Calculated properties

Crystal  Case  Theory  Smallest-magnitude principal value of the ¹⁷O hyperfine tensor [MHz]  ¹⁷O A-tensor eigenvalue of intermediate magnitude [MHz]  Largest-magnitude principal value of the ¹⁷O hyperfine tensor [MHz]  Core contribution to the ¹⁷O Fermi contact term [MHz]
corundum (aluminum(III) oxide)  magnesium–magnesium defect pair (MgAl–MgAl), charge -1, spin 1/2, about C1 symmetry, nucleus: O with 3 Al at 1.84 to 1.92 Å and 1 Mg at 2.13 Å, 2.55 Å from the atom with the most spin  HSE06 hybrid DFT  0.91  0.97  -25.6  7.04
baddeleyite (zirconium(IV) oxide)  nitrogen–titanium defect pair (NO–TiZr), charge +2, spin 1/2, on the O site with 3 Zr at a mean 2.09 Å, about C1 symmetry, nucleus: O with 1 N at 1.36 Å, 2 Zr at 2.26 to 2.28 Å and 1 Ti at 2.28 Å, 1.36 Å from the atom with the most spin  HSE06 hybrid DFT  6.30  12.4  -53.9  16.4